DFT results

Calculations on Ta3Nb2Fe in No. 65 (FM) with PBEsol yield a magnetic moment per atom of 0.03 μB/atom.
Calculations on MnVO4 in No. 65 with BLYP (remark: doubtful) yield a magnetic moment per atom of 0.60 μB/atom.
Calculations on Hf2VSe4Te2 in No. 156 with optPBE-vdW yield a magnetic moment per atom of 0.11 μB/atom.
With HSE06, we obtain for CrPt3Se8 in No. 12 a magnetic moment per atom of 0.23 μB/atom.
With LDA+U, we obtain for TiF3 in No. 221 a magnetic moment per atom of 0.25 μB/atom.
Calculations on La2VNiO6 in No. 148 with HSE06 (remark: not the ground state) yield a magnetic moment per atom of 0.30 μB/atom.
With OFR2, we obtain for Mn2AlPt in No. 123 (remark: not the ground state) a magnetic moment per atom of 1.76 μB/atom.
With HSE06, we obtain for TiV2NbO8 in No. 10 (pressure: 2.5 GPa) a magnetic moment per atom of 0.25 μB/atom.
With HSE06+D3(BJ), we obtain for ZrTa2VS8 in No. 10 a magnetic moment per atom of 0.16 μB/atom.
Calculations on Ba2SrRuO6 in No. 87 with mBEEF yield a magnetic moment per atom of 0.20 μB/atom.
Calculations on CuGe2O5 in P-1 with PBEsol yield a magnetic moment per atom of 0.12 μB/atom.
With OFR2, we obtain for BaIrPtO6 in No. 149 (biaxially strained by +0.5% in the (0001) plane) a magnetic moment per atom of 0.30 μB/atom.
With PBEsol, we obtain for CrFe2ZnN in P4/mmm a magnetic moment per atom of 0.63 μB/atom.
Calculations on NaLiV3O7 in No. 69 with r²SCAN yield a magnetic moment per atom of 0.00 μB/atom.
With HSE06, we obtain for MnO in No. 8 (pressure: 2 GPa) a magnetic moment per atom of 0.00 μB/atom.
With HSE06, we obtain for Cu2MoCl6 in R-3 a magnetic moment per atom of 0.22 μB/atom.
Calculations on TiAu2Al in No. 123 with r²SCAN yield a magnetic moment per atom of 0.27 μB/atom.
Calculations on CoNi2Ga in No. 123 with vdW-DF-C09 yield a magnetic moment per atom of 0.45 μB/atom.
Calculations on Co2AgPd in No. 11 (constrained to the Co2NiPd lattice) with PBEsol yield a magnetic moment per atom of 0.89 μB/atom.
Calculations on VSSe in No. 8 with SOGGA yield a magnetic moment per atom of 0.25 μB/atom.
Calculations on Cs2Li4ReO6 in No. 164 (constrained to the Cs2Li4UO6 lattice) with r²SCAN yield a magnetic moment per atom of 0.08 μB/atom.
With LDA, we obtain for VF3 in No. 221 (up-up-down-down antiferromagnetic order) a magnetic moment per atom of 0.00 μB/atom.
Calculations on Mn2IrCo2PdGa2 in P-4m2 (at 8 GPa) with PBEsol yield a magnetic moment per atom of 1.12 μB/atom.
With vdW-DF2, we obtain for ReFe2Si3 in No. 65 a magnetic moment per atom of 0.57 μB/atom.